Cd5OS4 (I-4), (210) surface by r²SCAN+rVV10 -> specific surface energy 0.63 J m⁻²
(2 1 0)-oriented Be₁₂Ta surface (I4/mmm, #139) by r²SCAN -> specific surface energy 2.64 J m⁻²
(1 1 0)-oriented AgCuSe₄SnZn surface (I4̄, #82) by r²SCAN (remark: may be polar) -> specific surface energy 0.43 J m⁻²
(2 1 1)-oriented Si₂Th₃ surface (P4/mbm, #127) by r²SCAN -> specific surface energy 1.36 J m⁻²
(2 1 0)-oriented AuMg₂ surface (Pnma, #62) by r²SCAN -> specific surface energy 0.87 J m⁻²
(1 0 0)-oriented Al₄CaO₈Pb surface (Imm2, #44) by r²SCAN -> specific surface energy 1.36 J m⁻²
LaPt2Zn9 (I41/amd), (310) surface by r²SCAN -> specific surface energy 1.23 J m⁻²
(1 1 1)-oriented double perovskite tricalcium tungstate surface by r²SCAN -> specific surface energy 1.20 J m⁻²
Cs3SnTe3 (C2/c), (11-1) surface by r²SCAN+rVV10 -> specific surface energy 0.26 J m⁻²
(213̄1)-oriented CuDyIn surface (P6̄2m, #189) by r²SCAN -> specific surface energy 1.33 J m⁻²
(101̄2)-oriented SbTe₂ surface (P3̄m1, #164) by rev-vdW-DF2 -> specific surface energy 0.36 J m⁻²
(2 2 1)-oriented Al₂La₂Sn surface (P4/mbm, #127) by r²SCAN -> specific surface energy 0.92 J m⁻²